Simulation summary

formula  symmetry  theory  remark  result
V2MoHfS8  P2/m, #10  r2SCAN  doubtful: it includes the strain energy of another functional's geometry  formation energy -0.9 eV per atom
NiVSi  F-43m, #216  PBE  -  density of states within about 0.2 eV of the Fermi level 1.318 states/eV per atom; mean Fermi velocity 1.449 10⁵ m/s; spin polarisation near the Fermi level 78.19 %; largest spin moment on one atom 0.717 μB